DFT results

Li2HfMoO6 (space group R3, rhombohedral) | PET-OMat-S (machine-learned potential) | bulk modulus: 113 GPa
HfZrTiN3 (space group C2/c, monoclinic) | MACE-MPA-0 (machine-learned potential) | bulk modulus: 260 GPa
spinel CdAl2O4 | SevenNet-0+D3(BJ) (machine-learned potential) | bulk modulus: 183 GPa
Ga2AlN3 (space group I-4m2, tetragonal) | PBEsol | bulk modulus: 193 GPa
InBNAs (space group R3m, rhombohedral) | PET-OMat-S (machine-learned potential) | bulk modulus: 110 GPa
rhombohedral CsGeCl3, lattice parameters set to CsGeBr3 values | PBEsol | bulk modulus: 5 GPa
rutile TiO2 (space group P4_2/mnm, tetragonal) | r²SCAN | bulk modulus: 235 GPa [experiment: bulk modulus 210 GPa (rutile)]
ScGaAl2N4 (space group P3m1, trigonal) | PET-MAD-S 1.6 (machine-learned potential) | bulk modulus: 181 GPa
HfSi2O6 (space group C2/c, monoclinic) | MACE-MPA-0 (machine-learned potential) | bulk modulus: 95 GPa
RbO3 (space group I4/mcm) | SevenNet-l3i5 (machine-learned potential) | bulk modulus: 14 GPa
InBAsSb (space group R3m, rhombohedral) | MACE-MPA-0 (machine-learned potential) | bulk modulus: 56 GPa
zinc-blende CdS (space group F-43m, cubic) | BLYP | bulk modulus: 47 GPa [experiment: CdS (P63mc): bulk modulus 62 GPa]